HSE06 (partly with r2SCAN force constants) + T-matrix and Boltzmann transport gives O(C) in 3C-SiC (space group F-43m, #216) (charge +1, 1 unpaired electron, no free-carrier scattering) (remark: the same calculation in r2SCAN missed its lab check on dopants that give free carriers; the defect's scattering is probably a little low; leaves out scattering by the defect's spin or reorientation) a lattice thermal conductivity at 300 K (1e17 defects/cm³) of 539 W/(m K), a lattice thermal conductivity at 300 K (1e18 defects/cm³) of 521 W/(m K), a lattice thermal conductivity at 300 K (1e19 defects/cm³) of 447 W/(m K), a lattice thermal conductivity at 300 K (1e20 defects/cm³) of 280 W/(m K) and a lattice thermal conductivity at 300 K (1e21 defects/cm³) of 114 W/(m K).
HSE06 (partly with r2SCAN force constants) + T-matrix and Boltzmann transport gives P(Ga) in zinc blende GaAs (charge +1, 1 unpaired electron, no free-carrier scattering, 1e20 defects/cm³) (remark: the same calculation in r2SCAN missed its lab check on dopants that give free carriers; the defect's scattering is probably a little low; leaves out scattering by the defect's spin or reorientation; from a small supercell, whose images affect the defect strongly) a lattice thermal conductivity at 300 K (with only the defect's force-constant change) of 18.2 W/(m K).
r2SCAN + T-matrix and Boltzmann transport gives Ta(Zn) in Ga1 In1 O4 Zn1 (space group R3m, #160) (ordered model, charge +3, no free-carrier scattering, 1e20 defects/cm³, averaged over directions) (remark: this method missed its lab check on dopants that give free carriers; the real, disordered material conducts heat much less well) a lattice thermal conductivity at 300 K (with only the defect's mass change) of 19.4 W/(m K).
HSE06 (partly with r2SCAN force constants) + T-matrix and Boltzmann transport predicts that N on O's site in alpha-Al2O3 (space group R-3c) (charge +5, N relaxed off the site, like an interstitial beside a vacancy, no free-carrier scattering, 1e20 defects/cm³) (remark: the same calculation in r2SCAN missed its lab check on dopants that give free carriers; the defect's scattering is probably a little low) has a lattice thermal conductivity at 300 K (perpendicular to c) of 24.0 W/(m K) and a lattice thermal conductivity at 300 K (along c) of 24.7 W/(m K).